DFT results

According to r2SCAN+rVV10, a-Ge21As19Sb22Se38 (remark: a learned potential made the glass) has a c_v (harmonic, 500 K) of 0.284 J/(g K) and a c_v (harmonic, 600 K) of 0.286 J/(g K).
At the r2SCAN+rVV10 level, a-B24C61N15 (3.048 g/cm3) (remark: a learned potential made the glass; the glass is under strong stress) shows a c_v (harmonic, 500 K) of 1.28 J/(g K) and a c_v (harmonic, 600 K) of 1.46 J/(g K).
At the r2SCAN+rVV10 level, amorphous 57.1TiO2·28.6HfO2·14.3La2O3 (remark: a learned potential made the glass) shows a c_v (harmonic, 500 K) of 0.481 J/(g K) and a c_v (harmonic, 600 K) of 0.496 J/(g K).
According to r2SCAN+rVV10, a-As19Sb42Se39 (remark: a learned potential made the glass) has a c_v (harmonic, 100 K) of 0.198 J/(g K), a c_v (harmonic, 150 K) of 0.227 J/(g K), a c_v (harmonic, 200 K) of 0.240 J/(g K), a c_v (harmonic, 250 K) of 0.247 J/(g K), a c_v (harmonic, 300 K) of 0.250 J/(g K) and a c_v (harmonic, 400 K) of 0.254 J/(g K).
At the r2SCAN+rVV10 level, a-Ge14Te16Se23S47 (remark: a learned potential made the glass) shows a c_v (harmonic, 500 K) of 0.378 J/(g K) and a c_v (harmonic, 600 K) of 0.382 J/(g K).
According to r2SCAN meta-GGA, amorphous Ni50W30B20 (remark: a learned potential made the glass) has a c_v (harmonic, 500 K) of 0.272 J/(g K) and a c_v (harmonic, 600 K) of 0.277 J/(g K).
According to r2SCAN meta-GGA, a-W56B10N34 (remark: a learned potential made the glass) has a c_v (harmonic, 500 K) of 0.207 J/(g K) and a c_v (harmonic, 600 K) of 0.213 J/(g K).
According to r2SCAN meta-GGA, amorphous Ni50Mo17B33 alloy (remark: a learned potential made the glass) has a c_v (harmonic, 100 K) of 0.200 J/(g K), a c_v (harmonic, 150 K) of 0.288 J/(g K), a c_v (harmonic, 200 K) of 0.347 J/(g K), a c_v (harmonic, 250 K) of 0.387 J/(g K), a c_v (harmonic, 300 K) of 0.415 J/(g K) and a c_v (harmonic, 400 K) of 0.449 J/(g K).
At the r2SCAN+rVV10 level, a-Sb36Te42Se22 (remark: a learned potential made the glass) shows a c_v (harmonic, 500 K) of 0.215 J/(g K) and a c_v (harmonic, 600 K) of 0.216 J/(g K).
At the r2SCAN+rVV10 level, amorphous Al45Y30Si25 oxide (remark: a learned potential made the glass) shows a c_v (harmonic, 500 K) of 0.765 J/(g K) and a c_v (harmonic, 600 K) of 0.803 J/(g K).
According to r2SCAN+rVV10, a-Ga28Ge28Se44 (remark: a learned potential made the glass) has a c_v (harmonic, 100 K) of 0.224 J/(g K), a c_v (harmonic, 150 K) of 0.273 J/(g K), a c_v (harmonic, 200 K) of 0.297 J/(g K), a c_v (harmonic, 250 K) of 0.309 J/(g K), a c_v (harmonic, 300 K) of 0.316 J/(g K) and a c_v (harmonic, 400 K) of 0.324 J/(g K).
According to r2SCAN+rVV10, amorphous 57.9SnO2·32.8ZnO·9.3In2O3 (remark: a learned potential made the glass) has a c_v (harmonic, 500 K) of 0.459 J/(g K) and a c_v (harmonic, 600 K) of 0.474 J/(g K).